DFT results

Crystal & Case & Theory & Remark & Quadrupole coupling C_Q of ¹⁷O [MHz] \\
\hline
a-InGaZnO$_{4}$ at a low density of 5.24 g/cm³ & O atom (bonded to 3 In at 2.12 to 2.15 Å), pristine structure from quench run 8 & LAK on r²SCAN geometries & such values missed their lab check; a learned potential made the glass; the sign means little, as η is near 1 & 2.13 \\